DFT results

compound  method  remark  common logarithm of the pseudo-unimolecular rate constant in s⁻¹ at 200 °C with the co-reactant at 100 Pa  common logarithm of the pseudo-unimolecular rate constant in s⁻¹ at 300 °C with the co-reactant at 100 Pa  common logarithm of the pseudo-unimolecular rate constant in s⁻¹ at 400 °C with the co-reactant at 100 Pa
the gas-phase reaction AsCl3 + HF → AsFCl2 + HCl  transition-state theory on CCSD(T)//PBE0-D3(BJ)  not checked against measurements; the barrier from the reactants' complex may be much higher  -9.5  -7.3  -5.7